First-principles data

We ran HISS on a Re substitutional on Si (Re(Si)) in thortveitite-type Y₂Si₂O₇ (1 in 6) and found that its calculated gap between filled and empty levels is 3.124 eV, its net spin moment of the cell is 1 μB and its largest spin moment on one atom is 0.530 μB.
When a neutral Sn vacancy (site 3 of 6) in Sn3GeSi (space group Cm) (30-atom cell) is calculated with DFT-HSE06, the calculated gap between filled and empty levels is 0.000 eV.
When a Mo substitutional on Ag (Mo(Ag)) in chalcopyrite AgAlS₂ (1 in 8) is calculated with r²SCAN+rVV10, the calculated gap between filled and empty levels is 0.515 eV.
When a neutral Si vacancy (site 2 of 3) in Sn2Si5CGe6 (space group P1) (42-atom cell) is calculated with GFN1-xTB (tight binding), the calculated gap between filled and empty levels is 0.000 eV.
When a neutral Si self-interstitial (Siᵢ) in Sn₆Ge₇Si₃ (space group Pm) (32-atom cell) is calculated with HSE12, the calculated gap between filled and empty levels is 0.083 eV.
We ran HISS on a neutral Zn vacancy (V(Zn)) in a sheet of zinc bromide (ZnBr₂) (36-atom cell) and found that its calculated gap between filled and empty levels is 2.429 eV.
When a neutral Se-on-S antisite defect (Se(S)) in Hg₄SSe₃ (space group Pmm2) (32-atom cell) is calculated with DFT-PBEsol, the calculated gap between filled and empty levels is 0.000 eV.
We ran DFT-HSE06 on Hg2ZnSTe2 (space group Cm) (remark: doubtful: the k-points may have missed a band edge, or a crossing of bands) and found that its calculated gap between filled and empty levels is 0.091 eV.
We ran r²SCAN0 on a neutral H interstitial in CaFeTeO6 (space group P312) (27-atom cell) and found that its calculated gap between filled and empty levels is 0.868 eV, its net spin moment of the cell is 13 μB and its largest spin moment on one atom is 3.883 μB.
We ran DFT-r2SCAN on a vanadium substitutional on Cd in černýite (Cu₂CdSnS₄) (1 in 4) and found that its calculated gap between filled and empty levels is 0.000 eV.
We ran DFT-HSE06 on a Br substitutional on O (Br(O)) (site 4 of 4) in titanium vanadium oxide (TiVO₄) (space group P2₁/m) (1 in 16) and found that its calculated gap between filled and empty levels is 2.146 eV, its net spin moment of the cell is 5 μB and its largest spin moment on one atom is 1.544 μB.
When Zr substituting for Cu in Cu2ZnSnSe4 (space group I-42m) (1 in 10) is calculated with DFT-PBEsol, the calculated gap between filled and empty levels is 0.000 eV.